Calculated properties

We ran PBE+D4 on AsB2Sb (#115) (under biaxial strain of +3.6% in the (001) plane) and found that its lowest ω_opt(Γ) (< 0 if imaginary) is 154.8 1/cm.